Simulation summary

Crystal; Space group; Case; Method; Remark; Result
Cu3Ga5Al3; I4mm; -; r2SCAN; -; "density ρ 6.13 g/cm3; ΔE vs. competing phases 99 meV/atom; atomisation energy per atom 3.37 eV/atom; total DOS at the Fermi energy 0.28 per eV per atom"
SnTaO3N; Amm2; -; r2SCAN; -; V/N 12 A^3/atom
WRe8C; Pmn21; -; r2SCAN; -; magnetization M 0.0 μB/atom
Sc2GeO5; C2/c; -; HSE06; -; computed bandgap 6.2 eV
EuTa2WS6; P-6; temperature: 300; Boltzmann equation in r2SCAN; without scattering by spins; "average lattice thermal conductivity at 300 K from the Boltzmann transport equation with r2SCAN 12.77 W/m-K; r2SCAN phonon thermal conductivity κph in the direction of poorest heat conduction at 300 K 4.09 W/m-K; r2SCAN anisotropy ratio (max/min) of the lattice thermal conductivity κL at 300 K 4.2"
BaCaLa2O2F6; P4mm; -; r2SCAN, quasi-harmonic to first order; -; "mean linear thermal expansion coefficient at 300 K from r2SCAN 17.1 ppm/K; average linear thermal expansion coefficient from 300 to 1000 K calculated with r2SCAN 18.2 ppm/K; thermodynamic Gruneisen parameter γth at T = 300 K from the r2SCAN meta-GGA 2.02; thermal pressure coefficient αK_T at 300 K calculated with r²SCAN 4.55 MPa/K"
Li2Cu4TaVS8; P-42m; temperature: 300; Boltzmann equation in the hybrid HSE06; -; "average lattice thermal conductivity at 300 K from the Boltzmann transport equation (HSE06) 4.40 W/m-K; smallest eigenvalue of the HSE06 κl tensor at 300 K 1.69 W/m-K; lattice thermal conductivity anisotropy κ_max/κ_min at 300 K (HSE06) 3.4; mean phonon Γ/ω (HSE06, 300 K) 3.4 %; wave-like tunneling fraction of κL at 300 K from the Boltzmann transport equation with HSE06 3.07 %"
Rb3KBa4Ti4Nb4O24; P3m1; -; r2SCAN; -; "hydrostatic charge constant (dh) 22.3 pC/N; minimum principal converse piezoelectric coefficient d with the field along the polar axis 4.6 pC/N; largest shear component of the piezoelectric tensor dij 53.6 pC/N; highest piezoelectric coupling k² for thickness-shear vibration 27.6 %"
BaTeF(111) slab; P4/nmm; -; r2SCAN; -; E_surf 0.2 J/m²
Rb3NaCaW3O12; Ia-3; temperature: 300; Boltzmann equation in PET-MAD, on a structure that the potential relaxed and DFT didn't; -; "coherence fraction κC/κL at 300 K (MLIP, BTE) 44.00 %; relative contribution of four-phonon processes to the scattering of heat-carrying modes at 300 K, from the Boltzmann transport equation with a machine-learned potential 9.0 %; Λ at κ_cum/κL = 0.5 (MLP-based phonon BTE, 300 K) 6.4 nm; κph(300 K) along a from Boltzmann transport with a machine-learned force field 0.89 W/m-K; lattice thermal conductivity along the b axis at 300 K from the Boltzmann transport equation with a machine-learning potential 0.89 W/m-K; κL,c(300 K) from MLIP + phonon BTE 0.89 W/m-K"
MgCd2Sb6; F222; -; HSE06; -; computed bandgap 0.6 eV
Hf2Zr3Ir3; P63/mcm; -; a learned potential, harmonic, on a structure that the potential relaxed and DFT didn't; -; "minimum optical mode frequency at Γ from a machine-learning force field (MLFF, imaginary modes negative) 36 1/cm; highest zone-centre mode wavenumber from an ML force field neglecting LO/TO splitting 220 1/cm; lowest cell-doubling zone-boundary phonon frequency (MLIP, imaginary modes shown as negative) 34 1/cm; imaginary soft-mode frequency from an ML potential (most negative value, 0 if none) 0 1/cm; maximum phonon frequency (machine-learning potential) 221 1/cm; ⟨ωph⟩ (ML potential) 125 1/cm"
AlSbO4; Cmmm; (010) surface; r2SCAN; -; E_surf 0.8 J/m²
Mg4CdZnN4; P4/mmm; -; r2SCAN; -; V/N 17 A^3/atom
Tb4Ga2O9; P21/c; -; HSE06; 4f levels left out; computed lowest direct bandgap 5.20 eV
Ga7Hf8N8S2Cl4; P-3; wavelength: 633, thickness: 10; r2SCAN+rVV10; -; "a* value -4; colour coordinate b* 12; C* (CIE L*C*h) 12; flat-surface solar absorptance 35 %; light transmittance τv of a layer of thickness 10 nm under daylight illumination 77 %; bandwidth of hyperbolic dispersion 2.67 eV"
Sn4Te3Se; Pm; -; r2SCAN+rVV10; -; magnetization M 0.0 μB/atom
Cs7Cu3As2; P-3m1; -; r2SCAN; the magnetic order is undecided; magnetization M 0.1 μB/atom
Sc3IrO6; R-3; -; r2SCAN+rVV10; -; ΔHf -3.1 eV/atom
BaCu2O2; I41/amd; temperature: 300; Boltzmann equation in PET-MAD, on a structure that the potential relaxed and DFT didn't; -; "mean lattice thermal conductivity κL at 300 K (BTE, machine learning potential) 2.43 W/m-K; phonon thermal conductivity in the direction of highest conductivity at 300 K from Boltzmann transport calculations with an ML potential 2.74 W/m-K; lattice contribution to the thermal conductivity at 300 K, minimized over direction (Boltzmann equation, ML interatomic potential) 1.79 W/m-K; anisotropy factor κ_lat(max)/κ_lat(min) at T = 300 K from the BTE with MLIP force constants 1.53; mean lattice contribution to the thermal conductivity at 300 K with all elements monoisotopic (Boltzmann equation, machine-learnt potential) 2.44 W/m-K; mode-averaged relative phonon linewidth ⟨Γ/ω⟩ (MLFF + BTE, 300 K) 4.66 %"
ScHfCu4; P4/mmm; (112) surface; PBEsol; -; E_surf 1.9 J/m²
CoPtSi(112) slab; Pnma; -; r2SCAN; -; E_surf 1.6 J/m²
NiSnGe2O7; P1; -; r2SCAN+U; -; V/N 12 A^3/atom
ZnFeO2; P42/mmc; -; r2SCAN+U; -; B0 146 GPa